optB88-vdW//rev-vdW-DF2 gives the reaction HCOOH* → HCO* + OH* on Ir(111) precovered with 2.9 CH2CHCH2 per nm² (1.03 nm² cell) (remark: not checked against measurements) a reaction energy for separately adsorbed reactants and products of 0.01 eV.
rev-vdW-DF2 gives the reaction NH3* → NH2* + H* on Rh(111) precovered with 11.9 F per nm² (1.01 nm² cell) (remark: not checked against measurements; the layer rearranges into a higher form than its reference, and a lower one may exist) a reaction energy for separately adsorbed reactants and products of 2.19 eV.
r2SCAN+rVV10//rev-vdW-DF2 gives the reaction Al(iPr-amd)Cl2* → Al(iPr-amd)Cl* + Cl* on Al-terminated NiAl(100) (iPr-amd: N,N'-diisopropylacetamidinate) (remark: this method puts whole depositions too far uphill) a reaction energy for separately adsorbed reactants and products of -0.43 eV.
optB88-vdW//rev-vdW-DF2 predicts that SiH$_2$Cl$_2$* → SiHCl$_2$* + H* on NbSi$_2$(10$\bar{1}$2), Si-terminated, 3.9 N(CH$_3$)$_2$ nm⁻² precoverage (1.53 nm² cell) (remark: not checked against measurements; an adsorbed state may be short-lived; it may split as it lands; the surface itself rearranges; the layer rearranges into a higher form than its reference, and a lower one may exist) has a reaction energy for separately adsorbed reactants and products of -0.04 eV.